Calculated properties

## TaCl₅/Al-terminated Al₃Ta(110) with an Ta precoverage of 17.9 nm⁻², lateral cell area: 1.4 nm²
rev-vdW-DF2 results
remark: an adsorbed state may be short-lived; it may split as it lands
nearest-neighbour distance from adsorbate Ta to surface Ta: 2.79 Å
smallest bond length between Cl of the adsorbate and Ta of the surface: 2.46 Å
longest Ta-Cl bond length in the adsorbate: 2.65 Å